Computed values

At the r²SCAN+rVV10 with HSE06 band edges level, a Br atom occupying a S lattice site in 3R-MoS₂ (3a site, 3-fold coordinated by Mo, average neighbour distance 2.40 Å, with elemental reservoirs) (remark: not checked against measurements) shows a defect formation energy at mid-gap of 1.51 eV and a ground-state defect charge for EF − EV = Eg/2 of 1 e.
According to HSE06 + transition-state theory with a kT/h prefactor, V_O near the HfO₂/Ge(001) interface (0.4 Å into the amorphous HfO2 from interface 1, the upper (001) face of Ge against HfO2, total charge 0, reaction: the O vacancy + H2 → 2 H on its cations) (remark: one path at one site in one model; the bonds that change differ from those named; not checked against measurements) has a log10(kf/s⁻¹) with zero-point energy correction at 125 °C of -5.4, a log10(kf/s⁻¹) with zero-point energy correction at 400 °C of 2.3, a common logarithm of the zero-point-corrected back-reaction rate in s⁻¹ at 125 °C of -10.9 and a common logarithm of the zero-point-corrected back-reaction rate in s⁻¹ at 400 °C of -0.9.
At the ωB97M-V//ωB97X-D3(BJ) (ωB97X-V for some structures) level, the gas-phase addition WOF4 + Si2H6 → W(SiH3O)(SiH3)F4 shows an Eckart tunnelling factor κ at 100 °C for the highest TS of 1, an Eckart tunnelling factor κ at 200 °C for the highest TS of 1, an Eckart tunnelling factor κ at 300 °C for the highest TS of 1 and an Eckart tunnelling factor κ at 400 °C for the highest TS of 1.
According to HSE06-D3(BJ)//r²SCAN+rVV10, the reaction OH* + H2S → SH* + H2O (surface group's replacement) on hydroxylated wurtzite ZnO(0001) with 5.6 bridging OH/nm² (cell cross-section 1.08 nm² parallel to the surface) (remark: not checked against measurements; a barrierless path may exist; a higher saddle may lie on the way; other bonds change too; the polar slab has an unscreened field; the product isn't quite the equation's; the saddle covers only a later part of the step) has an effective energy barrier including the desorption step (largest climb from any state to any later state) of 0.91 eV.
According to r²SCAN+rVV10, the removal of one surface atom as PBr3(g) on InP(110) surface carrying 2.7 adsorbed bromine atoms per nm², with no adsorbates beforehand (simulation cell with a 1.47 nm² cross-section parallel to the surface) (remark: not checked against measurements; a rebuilt layer, which a real surface needn't reach; an upper bound) has a minimum removal energy over the sites sampled, any ligands coming from the surface of 4.75 eV.
At the r²SCAN+rVV10 level, SiMe3Cl adsorbed on α-cristobalite SiO2(101) with 4.9 Cl per nm² (molecular adsorbate, areal density 0.61 nm⁻²) shows a total Bader charge summed over the adsorbate atoms, net of nuclear charge of 0.01 e and an adsorbate-induced shift of the vacuum level of -0.35 eV.
At the B3LYP-D4/C-PCM level, the 2nd intermediate of H₃O⁺-mediated acid hydrolysis of the Ge–O bond of Ge(OH)₃–OGe(OH)₃ (cluster model, GeO₂) in aqueous solution (2 further explicit waters, etchant at 1 mol/L, associative path; at this point: adduct) shows a r(Ge–O_leaving) of 1.970 Å.
At the HSE06 ΔSCF on r²SCAN+rVV10 geometries level, a Cl atom (in Cl2HHfO; bonded to Hf; accepting an H bond from O; one of 2 alike) of the adsorbed product of the step O-HfCl3* + H2O → O-HfCl2(OH)* + HCl (earlier: HfCl4 binds at O-H and loses Cl as HCl) on OH-terminated amorphous InGaZnO₄ (6.9 OH nm⁻²) (adsorbate coverage of 0.86 per nm²) (remark: not checked against measurements; one small patch, and a learned potential made the glass; the surface is metastable, as it has a lower form; the product may have lower forms) shows an EB(Cl 2p3/2) − EB(Cl 2p3/2, Cl bonded to Hf in HfCl₄ gas) of -3.58 eV.
According to PBEsol, grain-boundary diffusion of W along the (11-23)[1-100] symmetric tilt boundary of hcp Ru (remark: the same calculation in r2SCAN missed its lab check) has a [1-100] diffusion activation energy, migration plus any defect formation of 2.95 eV and a [11-2-2] diffusion activation energy, migration plus any defect formation of 3.24 eV.
At the LAK on r²SCAN geometries level, an O atom (bonded to 1 In, 2 Ga and 1 Zn; 3.71 Å from the defect) at interstitial H (charge +1; as a hydroxyl; nearest metals Ga at 2.4 Å, Ga at 2.5 Å, Ga at 2.5 Å, Zn at 2.6 Å and In at 3.1 Å) in amorphous In-Ga-Zn oxide (In:Ga:Zn = 1:3:2) (remark: such values missed their lab check; a learned potential made the glass) shows an oxygen-17 quadrupolar coupling C_Q of -2.36 MHz.
According to one-shot HSE06 on r²SCAN+rVV10 orbitals and geometries, a suspended 6-cation-layer-thick TiO₂ membrane cut parallel to the (101) plane of anatase (I41/amd) (2×1 surface cell, unpassivated surfaces, 2 Al_Ti and 1 V_O per 39 Å² supercell, dopants in the first (outermost) cation layer) (remark: the same calculation in r2SCAN+rVV10 missed its lab check) has an energy of segregation from the centre of the film (negative if exothermic) of -0.046 eV per Al.
According to PBEsol on rescaled r²SCAN geometries, the Ru-Cl complex formed by replacing two Mo atoms with one Ru and one Cl in cubic Mo (space group #229) (108-site supercell, 3.06 Å apart on lattice sites 2.73 Å apart, no shared host neighbours) (remark: the same calculation in r2SCAN missed its lab check on indium's pairs in Cu and Ag) has a binding energy (positive for attraction) of 0.327 eV.
At the HISS level, H_i defect in amorphous In-Hf-Zn oxide, cation ratio In:Hf:Zn = 3:1:2 (145-atom supercell, sample 4, EF at the CBM, referenced to ½H₂) (remark: a learned potential made the glass; not checked against measurements; includes a lasting rearrangement of the glass) shows an E_form at the most stable site (OH beside 2 trapped e⁻, q = -1) of -0.24 eV.
According to DD-r²SCAN, Be on Ga's site next to Zn on Ga's site in wurtzite GaN (space group P63mc) (net spin 1 μB at charge +1 and 0 μB at charge 0) (remark: one charge is never the lowest (negative U); from an extrapolated curve; such barriers missed their lab check, and real ones can be far lower) has a Marcus activation energy for electron capture by the defect in charge state +1 of 0.64 eV, an Eb,p (classical, CC diagram, q = 0 before capture) of 0.02 eV and a nonradiative hole capture barrier in the Marcus approximation, charge state 0 before capture of 0.02 eV.
At the r²SCAN on r²SCAN+rVV10 geometries level, the adsorbed product of the step O-H* + O-Hf(NMe2)3* → (O)2Hf(NMe2)2* + HNMe2 (earlier: Hf(NMe2)4 binds at O-H and loses NMe2 as HNMe2) on OH-terminated amorphous Ta₂O₅ (4.7 OH nm⁻²) (adsorbate coverage of 0.79 per nm²) (remark: one small patch, and a learned potential made the glass; the surface is metastable, as it has a lower form; the product may have lower forms) shows an adsorbate-induced vacuum level shift relative to the adsorbate-free surface of -0.30 eV.
According to ωB97M-V/C-PCM//B3LYP-D4, the Ga(OH)₂(H₂O)-NHGa(OH)₂(H₂O) + H2C2O4 Ga-N bond-cleavage step in water, on a cluster model of GaN (3 additional explicit waters, etchant concentration 1 mol/L, via initial coordination of the entering group to the metal) (remark: this method missed its lab check; the change with temperature is unreliable; rough, as its top isn't a saddle; the metal has fewer neighbors than in many solids, so may react far more easily than its film; the metal may hold too few waters; ωB97M-V's barriers on metals are below measured ones; forms with a further bridge, which can be much lower, were left out) has a per-bond log10 TST rate (rate in s⁻¹) for 1 M etchant at T = 80 °C of 1.4.